We ran DFT-r2SCAN on the (010) face of monoclinic indium gallium aluminum phosphide (In2GaAlP4) (No. 8) (6.0 Å film) and found that its EA is 4.73 eV.
We ran revPBE on the (010) face of orthorhombic WSiGe (No. 59) (8.1 Å film) (remark: doubtful: it includes the strain energy of another functional's geometry) and found that its E_surf is 1.73 J m-2.